First-principles data

We ran DFT (PBEsol) on Nb at the Σ11 (332)[1-10] symmetric tilt grain boundary in bcc Mo (one solute atom per 0.93 nm²) (remark: only its sign in r2SCAN was checked against measurements) and found that its Rice-Wang change in work of separation per solute atom, solute left in its as-cleaved position (negative if embrittling) is 0.10 eV.